Simulation summary

Formula; Symmetry; Functional; Resistivity ρ at 300 K [μΩ·cm]
CsCl-type CdY; -; r²SCAN; 27.6
Sc2CO; P4/mmm; GGA-PBEsol; 14.6
TiMo3; Fm-3m; GGA-PBEsol; 7.2
Nb2ReTc; Fm-3m; r²SCAN; 4.5
Zn3Y2Si; P3m1; GGA-PBEsol; 45.3
AlThSi2; P-3m1; GGA-PBEsol; 23.1
Zr2UC3; Immm; r²SCAN; 15.7
CuLaGe2; Cmcm; GGA-PBEsol; 35.3
GaNb2Sb3; P-4m2; r²SCAN; 55.3
Pd5LiSe; P4/mmm; r²SCAN; 15.6
AlNi2Si; P4/mmm; r²SCAN; 7.5
Ag2SrNaAs2; P-3m1; r²SCAN; 24.3